Calculated properties

1. Sc2PdHgSn2 [R3m]: hybrid DFT (HSE06) net magnetic moment μ 0.0 μB/atom